First-principles data

Compound, Space group, Method, Permittivity at 633 nm (ε1), Permittivity at 633 nm (ε2)
Sr2Cu3Al6, P-62m, r²SCAN, -5.2, 16
Sr2AgSi, R3m, r2SCAN+rVV10, 1.9, 7.9